Calculated properties

GGA-PBEsol run on NbPd2Al (P4/mmm) finished: density of states within about 0.4 eV of the Fermi level = 0.607 states/eV per atom
HSE run on ScPt2Zn3 (P6/mmm), neutral Zn vacancy, 36-atom cell, from the pure elements (remark: doubtful: it includes the strain energy of another functional's geometry) finished: defect formation energy = 1.02 eV
r2SCAN+rVV10 run on BiIn₃Se₆ (P2₁/m), tin incorporated on the indium sublattice (SnIn) (site 2 of 3), 1/12 substitution (remark: doubtful: it includes the strain energy of another functional's geometry) finished: substitution energy = 0.97 eV
HSE run on Cd3HgS3Te (Pmm2) finished: calculated widest gap near the Fermi level = 0.954 eV, calculated gap between filled and empty levels = 0.954 eV
BEEF-vdW run on TiMnRhCo(110) (F4̄3m), 6.3-Å-thick slab (remark: doubtful: it includes the strain energy of another functional's geometry) finished: surface energy = 2.02 J/m²
HSE run on GeSb₂Te₄ (R3m), lithium incorporated on the germanium sublattice (LiGe), 1/4 substitution finished: calculated widest gap near the Fermi level = 0.413 eV, calculated gap between filled and empty levels = 0.000 eV
HSE run on CuSn₂Sb₃ (Cc), lead incorporated on the tin sublattice (PbSn) (site 2 of 2), 1/12 substitution finished: substitution energy = 0.35 eV
PET-OMat-S (machine-learned potential) run on CaCu₂In (Pmma) finished: energy of formation = -0.25 eV per atom
v2-sregTM run on AuCu₂(001) (I4₁/amd), 23.0-Å-thick slab finished: density of states within about 0.2 eV of the Fermi level = 0.302 states/eV per atom
r2SCAN+SOC run on K₃F₂Br(100) (Immm), 4.3-Å-thick slab finished: ionization potential = 5.50 eV
LDA run on CoCu₂Al₄(010) (Cm), 6.9-Å-thick slab finished: work function = 4.41 eV
r2SCAN+SOC run on Y₂HfN₃ (P3̄m1), tantalum incorporated on the hafnium sublattice (TaHf), 1/4 substitution finished: substitution energy = 1.92 eV
r²SCAN run on InGa₅P₃As₃ (Pmm2), neutral arsenic-on-gallium antisite (AsGa) (next to 4 As), calculated in a cell of 24 atoms finished: mean outward shift of the defect site's first shell of neighbours = 0.138 Å, largest shift of a host atom = 0.161 Å
r²SCAN run on RuIrCo₃, (010) surface slab, ~7 Å thick, indexed on the ordered crystal's axes, outermost Co replaced by Mn (remark: doubtful) finished: work function = 4.32 eV
GGA-PBEsol run on Li₂SrSnSe₄ (I4̄2m), sodium incorporated on the lithium sublattice (NaLi), 1/8 substitution finished: substitution energy = 0.40 eV
MACE-MPA-0 (machine-learned potential) run on tetragonal LaVO₄ finished: shear modulus (Hill average) = 33.88 GPa, Young's modulus (Hill average) = 91.94 GPa, elastic constant C11 = 175.9 GPa, elastic constant C12 = 36.82 GPa, elastic constant C13 = 78.24 GPa, elastic constant C33 = 264.1 GPa
HSE run on SrBi₂Al₂O₇ (R32), silicon incorporated on the bismuth sublattice (SiBi), 1/8 substitution finished: calculated widest gap near the Fermi level = 2.459 eV, calculated gap between filled and empty levels = 2.459 eV, net spin moment of the cell = 1 μB, largest spin moment on one atom = 0.106 μB
r²SCAN run on Ta4GaTe4Se4 (F-43m), Al substituting for Ga, 1 in 4 finished: lattice constant a = 10.96 Å, mean distance from the doped site to its 4 nearest neighbours = 2.581 Å, change in volume per atom = 0.122 %
r²SCAN run on Ba₃FeN₃ (P6₃/m), carbon incorporated on the nitrogen sublattice (CN), 1/12 substitution (remark: doubtful: it includes the strain energy of another functional's geometry) finished: substitution energy = 2.24 eV
HSE run on ScMoB2 (Amm2), (010) surface, 8.1 Å film finished: work function = 3.49 eV
r²SCAN run on Cd₂Hg₂ZnSe₂S₃ (Cm) finished: volume = 25.7 Å³ per atom
r2SCAN+D4 run on BaSrAu₆Ga₄ (P6/mmm) (remark: doubtful) finished: density of states within about 0.4 eV of the Fermi level = 0.441 states/eV per atom
HSE run on BeCdSn2P4 (I-4) finished: volume = 22.4 Å³ per atom
HSE run on β-SrCN₂(112̄0) (R3̄m), 3.9-Å-thick slab finished: calculated smallest direct gap = 4.079 eV
SCAN run on BiSF (P6₃mc), neutral sulfur self-interstitial (Sᵢ), 24-atom simulation cell, with respect to the elemental phases (remark: doubtful: it includes the strain energy of another functional's geometry) finished: defect formation energy = 0.84 eV
GGA-PBEsol run on ZrTiZnGa (I-4m2) (remark: without LO-TO splitting) finished: top optical phonon = 255 cm⁻¹
r²SCAN run on HfTa₇C₈ (P2/m), neutral hafnium-on-tantalum antisite (HfTa) (site 1 of 5), calculated in a cell of 32 atoms finished: density of states within about 0.4 eV of the Fermi level = 0.283 states/eV per atom
r2SCAN+D3(BJ)-ATM run on BaGa₂Ge₂(100) (I4/mmm), 8.9-Å-thick slab finished: surface energy = 0.63 J/m²
PET-MAD-S 1.6 (machine-learned potential) run on TiTa₂Ru₄Al (R3̄m) finished: volume = 15.0 Å³ per atom
LDA run on CuPt-ordered Ga₂PAs(112̄0), 3.9-Å-thick slab finished: electron affinity = 3.98 eV
GGA-PBEsol run on Cu₂SnBr₆, neutral bromine-site vacancy (VBr) in a sheet, calculated in a cell of 36 atoms finished: work function = 5.55 eV
HSE run on SiSn (Fmmm), (001) surface, 5.5 Å film, hydrogen-capped finished: ionization potential = 5.20 eV